Computed values

Q: What does BEEF-vdW on rescaled rev-vdW-DF2 geometries give for a single Ge dopant replacing a host atom 3.6 Å under the Cu(100) surface (remark: the same calculation in rev-vdW-DF2 missed its lab check on pure metals)?
A: The formation energy of substitutional Ge on the Cu site (referenced to the elemental solids) is 0.02 eV and the segregation energy relative to the equivalent site 5.4 Å below the surface (negative if this site is favored) is 0.01 eV.

Task: estimate the rev-vdW-DF2 result for oxygen substituted for one silicon atom 1.4 Å beneath the silicon-terminated (011) surface of RhSi with the MnP-type structure (axes b < a < c, O relaxes off the site) (remark: this method missed its lab check on pure metals).
Answer: incorporation energy of O in place of Si (vs. gaseous H2O less H2 for O, crystalline Si for the removed atom) 2.83 eV and segregation energy relative to the equivalent site 4.2 Å below the surface (negative if this site is favored) -1.05 eV